Simulation summary

When Ge/AlAs0.6875P0.3125 on GaAs(110) is calculated with HSE06 + spin-orbit coupling, the VBM of the first layer relative to the second layer is 1.36 eV, the computed Eg(first layer) is 0.711 eV and the computed Eg(second layer) is 1.98 eV.
We ran a dielectric-dependent hybrid + spin-orbit coupling on the junction between PbTiO3 and NaTaxSb1−xO3 (x = 0.5), pseudomorphic on SrTiO3(001) and found that its VBM of the first layer relative to the second layer is 1.76 eV, its computed Eg(first layer) is 2.41 eV and its computed Eg(second layer) is 5.29 eV.
When the junction between LaAlxLu1−xO3 (x = 0.25) and KNbxSb1−xO3 (x = 0.5), pseudomorphic on KNb0.5Sb0.5O3(001) is calculated with a dielectric-dependent hybrid + spin-orbit coupling, the VBM of the first layer relative to the second layer is 0.856 eV, the computed Eg(first layer) is 6.34 eV and the computed Eg(second layer) is 4.53 eV.
When the junction between AgTaO3 and LaxY1−xScO3 (x = 0.5), pseudomorphic on SrZr0.25Ti0.75O3(001) is calculated with a dielectric-dependent hybrid + spin-orbit coupling, the VBM of the first layer relative to the second layer is 0.676 eV, the computed Eg(first layer) is 3.28 eV and the computed Eg(second layer) is 6.35 eV.
We ran HSE06 + spin-orbit coupling on GaN/In0.0625Al0.9375N on GaN(0001) (remark: this method failed a lab check: barrier for holes) and found that its VBM of the first layer relative to the second layer is 0.517 eV.
When the junction between In0.125Al0.75Ga0.125N and AlN, pseudomorphic on GaN(0001) is calculated with HSE06 + spin-orbit coupling (remark: this method failed a lab check: barrier for holes), the VBM of the first layer relative to the second layer is 0.0966 eV.
We ran a dielectric-dependent hybrid + spin-orbit coupling on the junction between AgNbO3 and NaSbO3, pseudomorphic on NaTa0.5Sb0.5O3(001) and found that its VBM of the first layer relative to the second layer is 1.87 eV, its computed Eg(first layer) is 2.03 eV and its computed Eg(second layer) is 3.66 eV.
We ran HSE06 + spin-orbit coupling on the junction between Ge and MgS1−xSex (x = 0.5), pseudomorphic on GaAs(110) and found that its VBM of the first layer relative to the second layer is 2.68 eV, its computed Eg(first layer) is 0.711 eV and its computed Eg(second layer) is 3.84 eV.
We ran a dielectric-dependent hybrid + spin-orbit coupling on the junction between β-(AlxGa1−x)2O3 (x = 0.125) and β-(AlxGa1−x)2O3 (x = 0.75), pseudomorphic on β-Al0.75Ga1.25O3(010) (remark: this method failed a lab check: barrier for holes) and found that its VBM of the first layer relative to the second layer is 0.171 eV.
We ran a dielectric-dependent hybrid + spin-orbit coupling on the junction between β-(AlxGa1−x)2O3 (x = 0.125) and β-Al1.25In0.25Ga0.5O3, pseudomorphic on β-Ga2O3(−201) (remark: this method failed a lab check: barrier for holes) and found that its VBM of the first layer relative to the second layer is 0.0950 eV.
When the junction between CaSnO3 and PbTiO3, pseudomorphic on LaAl0.5Sc0.5O3(001) is calculated with a dielectric-dependent hybrid + spin-orbit coupling, the VBM of the first layer relative to the second layer is -1.88 eV, the computed Eg(first layer) is 5.12 eV and the computed Eg(second layer) is 2.45 eV.
We ran HSE06 + spin-orbit coupling on the junction between InxGa1−xP (x = 0.4375) and Ge, pseudomorphic on GaAs(110) and found that its VBM of the first layer relative to the second layer is -1.00 eV, its computed Eg(first layer) is 1.94 eV and its computed Eg(second layer) is 0.711 eV.
We ran HSE06 + spin-orbit coupling on In0.1875Ga0.8125Sb/In0.1875Al0.8125As0.25Sb0.75 on GaSb(001) and found that its VBM of the first layer relative to the second layer is 0.545 eV and its computed Eg(first layer) is 0.425 eV.
When the junction between NaSbO3 and BiAlO3, pseudomorphic on La0.5Y0.5AlO3(001) is calculated with a dielectric-dependent hybrid + spin-orbit coupling, the VBM of the first layer relative to the second layer is -1.87 eV, the computed Eg(first layer) is 4.31 eV and the computed Eg(second layer) is 3.20 eV.
When β-Al0.25In0.25Ga1.5O3/β-Al0.25Ga1.75O3 on β-Al0.5Ga1.5O3(010) is calculated with a dielectric-dependent hybrid + spin-orbit coupling (remark: this method failed a lab check: barrier for holes), the VBM of the first layer relative to the second layer is 0.0453 eV.
When the junction between KNbO3 and SrSnO3, pseudomorphic on PbSnO3(001) is calculated with a dielectric-dependent hybrid + spin-orbit coupling, the VBM of the first layer relative to the second layer is 0.787 eV, the computed Eg(first layer) is 2.75 eV and the computed Eg(second layer) is 4.18 eV.
We ran a dielectric-dependent hybrid + spin-orbit coupling on LaGaO3/Ba0.5Sr0.5TiO3 on Ba0.5Sr0.5TiO3(001) and found that its VBM of the first layer relative to the second layer is -0.331 eV, its computed Eg(first layer) is 5.60 eV and its computed Eg(second layer) is 3.29 eV.
When the junction between CdSe1−xTex (x = 0.6875) and InAs0.4375P0.375Sb0.1875, pseudomorphic on CdSe0.6875Te0.3125(110) is calculated with HSE06 + spin-orbit coupling, the VBM of the first layer relative to the second layer is -0.310 eV, the computed Eg(first layer) is 1.10 eV and the computed Eg(second layer) is 0.0867 eV.
As measured, the interface of Ge with AlAs has a valence band offset of 0.95 eV (Ge's edge is the higher). When Ge/AlAs on GaAs(110) is calculated with HSE06 + spin-orbit coupling, the VBM of the first layer relative to the second layer is 1.26 eV, the computed Eg(first layer) is 0.711 eV and the computed Eg(second layer) is 1.97 eV.
When the junction between ZnO and CdxZn1−xO (x = 0.25), pseudomorphic on ZnO(10−10) is calculated with HSE06 + spin-orbit coupling (remark: this method failed a lab check: barrier for holes), the VBM of the first layer relative to the second layer is -0.0344 eV.
We ran a dielectric-dependent hybrid + spin-orbit coupling on KTaO3/NaSbO3 on SrTiO3(001) and found that its VBM of the first layer relative to the second layer is 0.514 eV, its computed Eg(first layer) is 3.85 eV and its computed Eg(second layer) is 3.31 eV.
When the junction between β-(InxGa1−x)2O3 (x = 0.125) and β-Al1.25In0.25Ga0.5O3, pseudomorphic on β-Al0.5Ga1.5O3(010) is calculated with a dielectric-dependent hybrid + spin-orbit coupling (remark: this method failed a lab check: barrier for holes), the VBM of the first layer relative to the second layer is 0.122 eV.
When the junction between ZnxCd1−xS (x = 0.5) and Si1−xGex (x = 0.90625), pseudomorphic on GaAs(110) is calculated with HSE06 + spin-orbit coupling, the VBM of the first layer relative to the second layer is -2.04 eV, the computed Eg(first layer) is 2.54 eV and the computed Eg(second layer) is 0.745 eV.
When the junction between AlxGa1−xN (x = 0.4375) and In0.25Al0.125Ga0.625N, pseudomorphic on GaN(0001) is calculated with HSE06 + spin-orbit coupling (remark: this method failed a lab check: barrier for holes), the VBM of the first layer relative to the second layer is -0.511 eV.
We ran HSE06 + spin-orbit coupling on the junction between In0.25Al0.75As0.375P0.625 and ZnS1−xTex (x = 0.5625), pseudomorphic on In0.125Ga0.875As(110) and found that its VBM of the first layer relative to the second layer is -0.134 eV, its computed Eg(first layer) is 1.99 eV and its computed Eg(second layer) is 2.03 eV.
When the junction between SrZrxTi1−xO3 (x = 0.25) and LaxY1−xScO3 (x = 0.5), pseudomorphic on SrZr0.25Ti0.75O3(001) is calculated with a dielectric-dependent hybrid + spin-orbit coupling, the VBM of the first layer relative to the second layer is 0.0635 eV, the computed Eg(first layer) is 3.67 eV and the computed Eg(second layer) is 6.35 eV.
We ran HSE06 + spin-orbit coupling on Ge/AlAs0.375P0.625 on Ge(110) and found that its VBM of the first layer relative to the second layer is 1.44 eV, its computed Eg(first layer) is 0.716 eV and its computed Eg(second layer) is 1.99 eV.
When CaSnO3/AgNbO3 on BaHf0.25Ti0.75O3(001) is calculated with a dielectric-dependent hybrid + spin-orbit coupling, the VBM of the first layer relative to the second layer is -1.50 eV, the computed Eg(first layer) is 4.60 eV and the computed Eg(second layer) is 2.21 eV.
When Ge/AlAs0.4375P0.5625 on GaAs(110) is calculated with HSE06 + spin-orbit coupling, the VBM of the first layer relative to the second layer is 1.43 eV, the computed Eg(first layer) is 0.711 eV and the computed Eg(second layer) is 1.99 eV.
We ran HSE06 + spin-orbit coupling on GaN/Al0.5625Ga0.4375N on GaN(10−10) (remark: this method failed a lab check: barrier for holes) and found that its VBM of the first layer relative to the second layer is 0.341 eV.
When the junction between β-Al0.25In0.25Ga1.5O3 and β-AlInxGa1−xO3 (x = 0.25), pseudomorphic on β-Ga2O3(010) is calculated with a dielectric-dependent hybrid + spin-orbit coupling (remark: this method failed a lab check: barrier for holes), the VBM of the first layer relative to the second layer is 0.0948 eV.
When the junction between CaZrxGe1−xO3 (x = 0.5) and PbTiO3, pseudomorphic on CaZr0.5Ge0.5O3(001) is calculated with a dielectric-dependent hybrid + spin-orbit coupling, the VBM of the first layer relative to the second layer is -1.86 eV, the computed Eg(first layer) is 6.66 eV and the computed Eg(second layer) is 2.32 eV.